Computed values

RPBE-D3//r2SCAN+rVV10 predicts that RuCp2 adsorbed on α-quartz SiO2(0001) with 9.7 F per nm² (undissociated, 0.70 molecules/nm²) (remark: not checked against measurements) has an adsorption energy, negative when adsorption is favourable of -0.32 eV.
RPBE//rev-vdW-DF2 predicts that Co(CO)4 adsorbed on Si-terminated CoSi2(111) precovered with 5.4 CH3 per nm² (1.12 nm² cell) (remark: the same calculation in rev-vdW-DF2 missed its lab check on clean surfaces; the surface itself rearranges) has a surface binding energy of the adsorbate, Eb (negative if bound) of -0.22 eV and a change in adsorption energy relative to the clean surface (positive = weaker binding) of 0.36 eV.
rev-vdW-DF2 predicts that Mo((CH3)3CN)2Cl2 adsorbed on Mo(110) precovered with 11.4 H per nm² (simulation cell of 1.75 nm² in the surface plane) (remark: this method missed its lab check on clean surfaces) has a surface binding energy of the adsorbate, Eb (negative if bound) of -4.23 eV.
RPBE//rev-vdW-DF2 predicts that AlH2(acac) adsorbed on Pt(111) (acac: acetylacetonate) (remark: the same calculation in rev-vdW-DF2 missed its lab check) has a surface binding energy of the adsorbate, Eb (negative if bound) of 1.30 eV and a formation energy referenced to solid Al and gas-phase CH4, H2O and H2 of 6.49 eV.